BEEF-vdW predicts that PdNiGe2 in P21/m (at 12 GPa) has a volume of 14.2 Å³ per atom. r2SCAN+rVV10 predicts that CdI2-type nickel dioxide has a CBM effective mass of 0.76 m_0. TM gives Ba2CaNbO6 in C2/m an electronic DOS in a window of about ±0.2 eV centered on the Fermi energy of 0.947 states/eV per atom. r2SCAN+rVV10 predicts that Bi2GaSbTe6 in Pm (on the lattice of Bi2InSbTe6) has a mean nearest-neighbor separation of 2.850 Å and an avg. NN distance at the Ga site (6 neighbors) of 3.085 Å. GGA-PBEsol gives FeCo2Ni2Pt in Cm a volume of 11.4 Å³ per atom. SCAN predicts that AsK4PZn in R3m (remark: doubtful) has a harmonic mean of the directional hole effective masses of 2.424 m_0. PBEsol+SOC gives CoMn in P3m1 a net magnetization of 0.56 μ_B/atom. Experiment gives unstrained Nb2O5 (phase not stated) an electron mass of 3 m_e (density-of-states). HSE gives R-niobium pentoxide (ε_biax = +1.5% in the (100) plane, all other strains zero) a CBM effective mass of 0.73 m_0. r²SCAN predicts that a sheet of InGa2TeSe2 (remark: doubtful) has a CBM depth below vacuum of 3.86 eV. DD-RSH-CAM gives Bi3NbO7 in C2221 a computed minimum direct band gap of 3.564 eV. evGW0@r2SCAN gives sodium octafluorotantalate in C2/c (under biaxial strain of +2% in the (100) plane) a computed minimum direct band gap of 10.07 eV. r²SCAN predicts that NaUSe4 in R-3m has a computed E_g of 0.00 eV. r²SCAN gives GdP2Pd2 in I4/mmm (using the GdNi2P2 cell parameters) a net magnetization of 1.40 μ_B/atom. GGA-PBEsol predicts that Rb2SnH5F in I4mm has a computed E_g of 1.71 eV. PET-OMat-S (machine-learned potential) predicts that POF in P41212 has a volume of 16.6 Å³ per atom. r2SCAN+SOC gives HfN2Ti3 in P4mm (+2.25% axial strain along [001] at fixed cross-section) an electronic DOS in a window of about ±0.2 eV centered on the Fermi energy of 0.459 states/eV per atom, an energy difference ΔE with respect to the unstrained lattice of 5.770 meV atom⁻¹ and a tension-positive uniaxial stress of 6.040 GPa. SevenNet-l3i5 (machine-learned potential) gives Br6GaTi in R-3 a volume of 28.4 Å³ per atom. PBE0@PBE predicts that a sheet of B2NSb (+0.75% biaxial strain in its plane) has a computed minimum direct band gap of 1.595 eV. MACE-MPA-0 (machine-learned potential) predicts that Al2C2NbZr3 in P3m1 (using the Zr3NbIn2C2 cell parameters) has a Voigt–Reuss–Hill shear modulus of 72.01 GPa, a Hill Young's modulus E_H of 174.2 GPa, a single-crystal elastic constant C11 of 213.3 GPa, a single-crystal elastic constant C12 of 62.27 GPa, a single-crystal elastic constant C13 of 43.41 GPa and a single-crystal elastic constant C33 of 180.6 GPa. RPA@r2SCAN predicts that AlB3N3As in P-6m2 has an E_form of 1.94 eV/atom. r2SCAN+D3(BJ) gives K2UO4 in I4/mmm (remark: without LO-TO splitting) a highest optical phonon frequency at Γ of 694 1/cm. CAM-B3LYP predicts that C3H3N7O3 in P-1 (under biaxial strain of -0.8% in the (100) plane) has a computed E_g of 7.47 eV. GGA-PBEsol predicts that N5Nb3TaV in Cm (ε_biax = +2% in the (001) plane, all other strains zero) has an energy difference ΔE with respect to the unstrained lattice of 19.52 meV atom⁻¹ and a half-trace of the in-plane stress tensor (compression negative) of 14.93 GPa. GGA-PBEsol gives MnZn3Pt12 in Im-3m a single-crystal elastic constant C44 of 111.3 GPa, a highest spin magnetic moment among all atomic sites of 3.592 μB, a ν (Hill average) of 0.344, a longitudinal wave speed c_L in a polycrystal of 4.413 km/s, a polycrystalline shear wave velocity of 2.151 km/s and a Debye temperature Θ_D from the average sound velocity of 295.0 K.